Computed values

[r2SCAN meta-GGA] Ge₂Nb₉S₆ (112̄0) surface [P6̄2m, hexagonal]: surface energy = 0.93 J/m²
[r2SCAN meta-GGA] As₃Ga₄Ge (211) surface [P4̄3m, cubic]: surface energy = 0.77 J/m²
[r²SCAN+rVV10] Ba₆Po₂Ru (111) surface [Fm3̄m, cubic]: surface energy = 0.31 J/m²
[r2SCAN meta-GGA] Al₃Mo₈N₁₆ (011̄5) surface [R3̄m, rhombohedral]: surface energy = 1.99 J/m²
[r2SCAN meta-GGA] PdPt3Sn4 [P-3m1], (10-11) surface: surface energy = 1.13 J/m²
[r2SCAN meta-GGA] Cu₂GaPd₅ (001) surface [Pbam, orthorhombic]: surface energy = 1.62 J/m²
[r2SCAN meta-GGA] AlGeRe (001) surface [P4/nmm, tetragonal]: surface energy = 1.55 J/m²
[DFT-LDA] Be₂Ca₂Si₃SrZn (334) surface [Cmcm, orthorhombic]: surface energy = 1.19 J/m²
[r2SCAN meta-GGA] FeRh3Zn2 [P-3m1], (11-20) surface: surface energy = 2.02 J/m²
[r2SCAN meta-GGA] lanthanum oxide (112) surface [P4₂/nmc, tetragonal]: surface energy = 0.80 J/m²
[r²SCAN+rVV10] CaLa₂Sb₂Te₃ (001) surface [P4/nmm, tetragonal]: surface energy = 0.40 J/m²
[r²SCAN+rVV10] BiH₂LiO₄ (100) surface [C2/c, monoclinic]: surface energy = 0.39 J/m²
[r2SCAN meta-GGA] CaCdO₂ (101) surface [Pnma, orthorhombic] (remark: perhaps lowered by a distortion): surface energy = 1.04 J/m²
[r²SCAN+U+rVV10] nickel nitrate (001) surface [P1̄, triclinic]: surface energy = 0.39 J/m²
[r2SCAN meta-GGA] As₂Hf₂PdRu (110) surface [I4̄2d, tetragonal]: surface energy = 1.75 J/m²
[r2SCAN meta-GGA] B₂CMn₂Y (101) surface [I4/mmm, tetragonal]: surface energy = 1.90 J/m²